Computed values

CaAl2Te4 (P4/nbm, #125), +1% biaxial strain in the (001) plane, other dimensions held by DFT-PBEsol → energy relative to the unstrained cell 1.216 meV/atom, mean in-plane stress, positive in tension 0.628 GPa
Ga5AlN6 (Cmmm, #65), +2% biaxial strain in the (001) plane, other dimensions held by DFT-r2SCAN → energy relative to the unstrained cell 11.98 meV/atom, mean in-plane stress, positive in tension 9.844 GPa
Al3PAs2 (P63mc), -1% uniaxial strain along [1-100] by PET-OMAD-S+D3(BJ) (machine-learned potential) → energy relative to the unstrained cell 0.653 meV/atom, uniaxial stress, positive in tension -0.998 GPa
Ga2Al2As3Sb (C2, #5), -1% biaxial strain in the (001) plane by optB86b-vdW → energy relative to the unstrained cell 1.866 meV/atom, mean in-plane stress, positive in tension -1.197 GPa
Rb2CdF4 (I4/mmm, #139), +1.6% biaxial strain in the (001) plane, other dimensions held by SevenNet-0 (machine-learned potential) → energy relative to the unstrained cell 2.446 meV/atom, mean in-plane stress, positive in tension 1.165 GPa
HgTe (F-43m), +2.4% biaxial strain in the (001) plane, other dimensions held by DFT-PBEsol → energy relative to the unstrained cell 10.28 meV/atom, mean in-plane stress, positive in tension 1.893 GPa
alpha-platinum dioxide (P6_3mc, #186), -1% biaxial strain in the (0001) plane by r²SCAN+D3(BJ) → energy relative to the unstrained cell 3.518 meV/atom, mean in-plane stress, positive in tension -4.600 GPa
Cd3HgS2Se2 (R3m, #160), +1% biaxial strain in the (10-10) plane by Stillinger-Weber (force field) → energy relative to the unstrained cell 1.850 meV/atom, mean in-plane stress, positive in tension 1.112 GPa
moganite (silica) (C2/c, #15), +1.5% biaxial strain in the (100) plane by PET-OMat-S (machine-learned potential) → energy relative to the unstrained cell 1.100 meV/atom, mean in-plane stress, positive in tension 0.869 GPa
Fr2LuAgBr6 (Fm-3m, #225), +0.75% uniaxial strain along [110] by DFT-PBEsol → energy relative to the unstrained cell 0.149 meV/atom, uniaxial stress, positive in tension 0.189 GPa
B-type Sc2O3 (C2/m), -1.5% uniaxial strain along [001] by rigid-ion Morse (force field) → energy relative to the unstrained cell 2.632 meV/atom, uniaxial stress, positive in tension -4.785 GPa
3R-WS2 (R3m), -2.4% uniaxial strain along [1-100], other dimensions held by rVV10 → energy relative to the unstrained cell 8.005 meV/atom, uniaxial stress, positive in tension -5.912 GPa
Pb3Sn3S4Se2 (P3m1), +2% uniaxial strain along [0001], other dimensions held by PET-OMat-S (machine-learned potential) → energy relative to the unstrained cell 1.840 meV/atom, uniaxial stress, positive in tension 0.781 GPa
Cd4Zn2SeS3Te2 (C2, #5), -3% biaxial strain in the (001) plane by MACE-MPA-0 (machine-learned potential) → energy relative to the unstrained cell 7.735 meV/atom, mean in-plane stress, positive in tension -1.484 GPa
Sc3In3Ga2N8 (P2/m), +2.4% biaxial strain in the (010) plane by PET-OMat-S+D3(BJ) (machine-learned potential) → energy relative to the unstrained cell 14.42 meV/atom, mean in-plane stress, positive in tension 8.236 GPa
silicon (C2/m, #12), +2% uniaxial strain along [100], other dimensions held by SCC-DFTB (tight binding) → energy relative to the unstrained cell 4.069 meV/atom, uniaxial stress, positive in tension 3.050 GPa